DFT results

Calculations on alpha-NiS (space group P63/mmc) with PBE yield a DOS within ~0.4 eV of E_F of 0.706 states/eV per atom.

With LDA, we obtain for a Sn dopant on a Hf site in Hf2CN (space group R-3m, no. 166) (12.5% Sn substitution) a DOS within ~0.4 eV of E_F of 0.285 states/eV per atom.

Calculations on a neutral Co vacancy defect in CoPd (space group R-3m, no. 166) (32-atom simulation cell) with PBE yield a DOS within ~0.4 eV of E_F of 1.264 states/eV per atom, a DOS spin polarization near E_F of -71.37 %, a total spin moment per cell of 32.39 Bohr magnetons and a largest single-site spin moment (m_max) of 1.943 Bohr magnetons.

Calculations on a two-dimensional (2D) nanosheet of NbS2 with PBE (remark: doubtful) yield a DOS within ~0.4 eV of E_F of 0.673 states/eV per atom.

Calculations on Cr3Si-type Mo3Si with LDA yield a DOS within ~0.4 eV of E_F of 0.475 states/eV per atom.

Calculations on a Zn dopant on an Al site in MgCu2-type CaAl2 (1 out of 16) with TPSS yield a DOS within ~0.4 eV of E_F of 0.522 states/eV per atom.

Calculations on BaAlSi (space group P-6m2, no. 187) with AM05 yield a DOS within ~0.4 eV of E_F of 0.534 states/eV per atom.

Calculations on CsOs2O6 (space group I41/amd, no. 141) with r2SCAN (remark: doubtful: the average over energy may be far from the value at the Fermi level itself, and can even change the other way) yield a DOS within ~0.4 eV of E_F of 0.583 states/eV per atom.